DFT results

crystal; symmetry; case; functional; remark; result
SrRhHgGa2; P4/mmm; fixed SrCoHgGa2 cell; DFT (r2SCAN); -; density of states within about 0.2 eV of the Fermi level 0.480 states/eV per atom
CsAgAu2Se2; C2/m; -; LAK; -; mean electron mass 0.41 m_e
La3CoO; Pm-3m; -; DFT (r2SCAN); -; net moment 0.31 μB/atom
Al5BNP3As2; Pm; -; DFT (PBEsol); -; energy of formation -0.39 eV/atom
Cd2Zn5Te7; R3m; -; PET-OMAD-S (machine-learned potential); without LO-TO splitting; top optical phonon 197 cm-1
Pb4HgSe2Te3; I4mm; -; DFT (PBEsol); -; energy of formation -0.33 eV/atom
Co15AgSn4; P4/mmm; -; PET-OMat-S (machine-learned potential); -; volume 13.0 Å³/atom
SrIr3Ga2; P6/mmm; -; DFT (LDA); doubtful: it includes the strain energy of another functional's geometry; energy of formation -0.44 eV/atom